GGA-PBEsol gives MoCoSi4 (Cmmm) a formation enthalpy of -0.3 eV atom⁻¹. SevenNet-l3i5 (machine-learned potential) gives CuAlO2 (P4/mmm) (remark: doubtful: it includes the strain energy of another functional's geometry) a formation enthalpy of -1.3 eV atom⁻¹. GGA-PBEsol gives Nb2O5 (Pmmn) (remark: doubtful) a formation enthalpy of -2.8 eV atom⁻¹. Experiment gives Nb2O5 (phase not stated) a formation enthalpy of -462.96 kcal/mol, or -2.868 eV/atom (298 K). GGA-PBEsol predicts that MnAs2O6 (P-31m) has a formation enthalpy of -1.2 eV atom⁻¹. AM05 predicts that ZrSi2O6 (C222) (remark: doubtful: it includes the strain energy of another functional's geometry) has a formation enthalpy of -2.8 eV atom⁻¹. BLYP gives Ge2Sn2S3Te (Pmmm) (remark: doubtful: it includes the strain energy of another functional's geometry) a formation enthalpy of -0.3 eV atom⁻¹. GGA-PBE gives GaInAs2 (Cm) a formation enthalpy of -0.3 eV atom⁻¹. PET-MAD-S 1.6 (machine-learned potential) predicts that PbCdSe2 (P3m1) has a formation enthalpy of -0.6 eV atom⁻¹. DFT-LDA gives W2TaTi (Pmmm) a formation enthalpy of 0.0 eV atom⁻¹. GGA-PBE predicts that Hf2Ti3TaN6 (Cm) (remark: doubtful: it includes the strain energy of another functional's geometry) has a formation enthalpy of -1.8 eV atom⁻¹. GGA-PBE predicts that Al13Mn4Ge4 (F-43m) has a formation enthalpy of -0.1 eV atom⁻¹. GGA-PBE gives Cd3PBi (Cmme) (remark: doubtful: it includes the strain energy of another functional's geometry) a formation enthalpy of 0.1 eV atom⁻¹. MACE-MPA-0 (machine-learned potential) predicts that BiZn4KO3 (P-6m2) has a formation enthalpy of -1.0 eV atom⁻¹. MACE-MPA-0 (machine-learned potential) gives VTa4C5 (C2/m) a formation enthalpy of -0.6 eV atom⁻¹. GGA-PBEsol predicts that W3Ta3N4 (P4mm) has a formation enthalpy of -0.8 eV atom⁻¹. GGA-PBE gives Mo2CrAs (I222) a formation enthalpy of 0.0 eV atom⁻¹.